Computed values

La2Mo2O7 (Fd-3m); r²SCAN; ρ 6.50 g/cm³; energy above the lowest-energy combination of other phases 56 meV/atom; E<sub>coh</sub> 6.41 eV/atom; density of states at the Fermi level 0.23 per eV per atom
CuTe (P-3m1), no spin; r2SCAN+rVV10; ρ 6.76 g/cm³; E<sub>coh</sub> 3.38 eV/atom; density of states at the Fermi level 0.525 per eV per atom [expt.: CuTe (Pmmn): cohesive energy 578 kJ/mol (heats of formation); CuTe (vulcanite, Pmmn): density 7.1 g/cm³ (calculated from X-ray cell)]
NaOsSb2 (P-1), no spin; r²SCAN; ρ 8.02 g/cm³; E<sub>coh</sub> 3.73 eV/atom; density of states at the Fermi level 0.15 per eV per atom
PdGeO<sub>4</sub> (Cmmm); r²SCAN; ρ 6.73 g/cm³; energy above the lowest-energy combination of other phases 40 meV/atom; E<sub>coh</sub> 4.29 eV/atom; density of states at the Fermi level 0.05 per eV per atom
La<sub>3</sub>ZrN<sub>4</sub> (I4<sub>1</sub>/acd); r²SCAN; ρ 7.08 g/cm³; energy above the lowest-energy combination of other phases 24 meV/atom; E<sub>coh</sub> 6.20 eV/atom; density of states at the Fermi level 0.22 per eV per atom
Cu<sub>2</sub>ZnO<sub>4</sub> (Fd-3m); r²SCAN; ρ 6.03 g/cm³; energy above the lowest-energy combination of other phases -16 meV/atom; E<sub>coh</sub> 3.88 eV/atom
Cu9Mg8Fe3Sb4O27 (P1); r2SCAN+U; ρ 5.18 g/cm³; energy above the lowest-energy combination of other phases 31 meV/atom
Sc<sub>7</sub>Ni<sub>3</sub>P<sub>3</sub>S<sub>5</sub> (Pmm2); r²SCAN; ρ 3.96 g/cm³; energy above the lowest-energy combination of other phases 30 meV/atom; E<sub>coh</sub> 5.43 eV/atom; density of states at the Fermi level 0.38 per eV per atom
Ba2CrOsO6 (P63mc); r²SCAN; ρ 7.56 g/cm³; energy above the lowest-energy combination of other phases -40 meV/atom; E<sub>coh</sub> 5.66 eV/atom
HfZn<sub>2</sub> (P6/mmm); r²SCAN; ρ 10.38 g/cm³; E<sub>coh</sub> 3.38 eV/atom; density of states at the Fermi level 0.554 per eV per atom
Mo9Ge (C2/m); GGA-PBEsol; ρ 10.24 g/cm³; density of states at the Fermi level 0.50 per eV per atom
NaCuO2 (R-3m); r2SCAN+U; ρ 4.91 g/cm³; energy above the lowest-energy combination of other phases 38 meV/atom
BaBiSbSe2 (P21/m); r²SCAN; ρ 5.87 g/cm³; energy above the lowest-energy combination of other phases 46 meV/atom; E<sub>coh</sub> 3.46 eV/atom; density of states at the Fermi level 0.03 per eV per atom
In<sub>2</sub>WN<sub>4</sub> (Pmma); r²SCAN; ρ 8.30 g/cm³; E<sub>coh</sub> 4.72 eV/atom
Al<sub>4</sub>Si<sub>3</sub> (P-4m2); r²SCAN; ρ 2.53 g/cm³; energy above the lowest-energy combination of other phases 30 meV/atom; E<sub>coh</sub> 4.02 eV/atom; density of states at the Fermi level 0.21 per eV per atom
Ta<sub>4</sub>Cr<sub>5</sub>B<sub>8</sub> (I4/m), non-spin-polarized; r²SCAN; ρ 10.51 g/cm³; E<sub>coh</sub> 6.30 eV/atom; density of states at the Fermi level 0.399 per eV per atom
Rb<sub>12</sub>GaGe<sub>4</sub>TaS<sub>18</sub> (Cm); r2SCAN+rVV10; ρ 3.26 g/cm³; energy above the lowest-energy combination of other phases 43 meV/atom; E<sub>coh</sub> 3.76 eV/atom
CrTiF8 (I4/mcm); r2SCAN+U+rVV10; ρ 2.79 g/cm³; energy above the lowest-energy combination of other phases 111 meV/atom
molybdenum trifluoride (Pm-3m); r2SCAN+U; ρ 3.66 g/cm³; energy above the lowest-energy combination of other phases 28 meV/atom [expt.: MoF3 (VF3 type, rhombohedral, R-3c): density 4.5 g/cm³ (powder, X-ray)]
BaNiTe<sub>3</sub> (Pnma); r²SCAN; ρ 6.39 g/cm³; energy above the lowest-energy combination of other phases 140 meV/atom; E<sub>coh</sub> 3.54 eV/atom; density of states at the Fermi level 0.45 per eV per atom
PdCr2Se4 (C2/m); r2SCAN+rVV10; ρ 6.47 g/cm³; E<sub>coh</sub> 3.91 eV/atom; density of states at the Fermi level 0.341 per eV per atom
MnSnVO<sub>6</sub> (Pbcn); r2SCAN+U+rVV10; ρ 5.58 g/cm³; energy above the lowest-energy combination of other phases 47 meV/atom
W<sub>2</sub>Si<sub>2</sub>O<sub>7</sub> (C2/m); r2SCAN+U; ρ 6.85 g/cm³; energy above the lowest-energy combination of other phases 144 meV/atom
Sr<sub>3</sub>Ca<sub>2</sub>O<sub>5</sub> (C2/m); r²SCAN; ρ 4.44 g/cm³; energy above the lowest-energy combination of other phases 28 meV/atom; E<sub>coh</sub> 5.42 eV/atom
Lu<sub>2</sub>MoO<sub>5</sub> (C2/m); r²SCAN; ρ 8.61 g/cm³; energy above the lowest-energy combination of other phases 44 meV/atom; E<sub>coh</sub> 6.75 eV/atom
zinc titanium nitride (Cm); r²SCAN; ρ 5.53 g/cm³; E<sub>coh</sub> 4.95 eV/atom
Mn3Ir4Ga (P-6m2); r²SCAN; ρ 14.85 g/cm³; energy above the lowest-energy combination of other phases 126 meV/atom; E<sub>coh</sub> 5.49 eV/atom; density of states at the Fermi level 0.45 per eV per atom
patronite VS4 (C2/c); r2SCAN+rVV10; ρ 2.83 g/cm³; energy above the lowest-energy combination of other phases -28 meV/atom; E<sub>coh</sub> 4.11 eV/atom [expt.: density 2.83 g/cm³ (patronite, calculated from X-ray cell)]
Ti7B12 (Immm); r²SCAN; ρ 4.54 g/cm³; E<sub>coh</sub> 6.71 eV/atom; density of states at the Fermi level 0.177 per eV per atom
CoPt<sub>2</sub> (Immm); r²SCAN; ρ 17.64 g/cm³; energy above the lowest-energy combination of other phases 51 meV/atom; E<sub>coh</sub> 5.46 eV/atom; density of states at the Fermi level 0.66 per eV per atom
ScCr<sub>3</sub>As<sub>3</sub> (P3m1); r2SCAN+rVV10; ρ 5.92 g/cm³; energy above the lowest-energy combination of other phases 52 meV/atom; E<sub>coh</sub> 4.16 eV/atom; density of states at the Fermi level 0.17 per eV per atom
FeIn<sub>2</sub>Se<sub>3</sub>S (P2<sub>1</sub>/m); r2SCAN+rVV10; ρ 5.19 g/cm³; E<sub>coh</sub> 3.65 eV/atom